1. AlN, carbon at the nitrogen position (CN), neutral, 1 unpaired electron: PBEsol (remark: from a small supercell, whose images affect the defect strongly; rough, as a distortion around the defect is nearly unstable; the force constants are rough; sensitive to a small gap between the defect's levels) bond-stretching force constant k between C and its nearest Al neighbor 12.1 eV/Å², k_stretch(C–Al) for the 2nd–3rd closest Al atoms to C 9.8 eV/Å², k_stretch(C–Al) for the 4th nearest Al 5.1 eV/Å²